First-principles data

1. corundum (Al2O3), Hf_Al–H_i center, in its lowest form at each charge: DFT (r2SCAN) (remark: the supercell may bias an open shell's anisotropy; not checked against measurements) slope of the formation energy with tensile biaxial strain in the (001) plane (charge -1, Fermi level at the valence band top) -592 meV/%, slope of the formation energy with tensile strain under uniaxial stress along [100] (charge -1, Fermi level at the valence band top, minimum over orientations) -243 meV/%, slope of the formation energy with tensile strain under uniaxial stress along [100] (charge -1, Fermi level at the valence band top, maximum over orientations) -189 meV/%
2. quartz (SiO2) [P3221, No. 154], S_O–V_Si center, in its lowest form at each charge: hybrid DFT (HSE06) (remark: depends on the cell's size; not checked against measurements) slope of the formation energy with tensile biaxial strain in the (001) plane (charge -2, Fermi level at the valence band top) -18 meV/%, slope of the formation energy with tensile strain under uniaxial stress along [100] (charge -2, Fermi level at the valence band top, minimum over orientations) -53 meV/%, slope of the formation energy with tensile strain under uniaxial stress along [100] (charge -2, Fermi level at the valence band top, maximum over orientations) 16 meV/%
3. β-Ga2O3 [C2/m], Ca on Ga's site next to Zn on Ga's site, in its lowest form at each charge: DFT (r2SCAN) (remark: the supercell may bias an open shell's anisotropy; not checked against measurements) slope of the formation energy with tensile biaxial strain in the (001) plane (charge -1, Fermi level at the valence band top) -304 meV/%, slope of the formation energy with tensile strain under uniaxial stress along [100] (charge -1, Fermi level at the valence band top) -77 meV/%
4. monoclinic HfO2 [P21/c, No. 14], C_O–Sc_Hf center, in its lowest form at each charge: hybrid DFT (HSE06) (remark: the supercell may bias an open shell's anisotropy; not checked against measurements) slope of the formation energy with tensile biaxial strain in the (001) plane (charge +2, Fermi level at the valence band top) -32 meV/%, slope of the formation energy with tensile strain under uniaxial stress along [100] (charge +2, Fermi level at the valence band top) 24 meV/%